Calculated properties

| Formula | Symmetry | Method | Remark | Energy of mixing from Na3P and K3P in the P63/mmc structure [meV/atom] |
|---|---|---|---|---|
| K2NaP | P63mc | r²SCAN | doubtful: the cell and its end members may not have kept one structure | 51.50 |
| K5NaP2 | P3m1 | GGA-PBEsol | doubtful: the cell and its end members may not have kept one structure | 22.20 |